At the GGA-PBE level, CoIrNi2Cu4 (space group Pc) (2 + 2 superlattice) shows a mean interatomic distance between cobalt and its 12 nearest neighbouring atoms of 2.567 Å and a mean interatomic distance between iridium and its 12 nearest neighbouring atoms of 2.584 Å.
At the GGA-PBEsol level, FeCoPt₄Ni₂ (space group Pmmm) (2 + 2 superlattice) shows a mean interatomic distance between cobalt and its 12 nearest neighbouring atoms of 2.635 Å.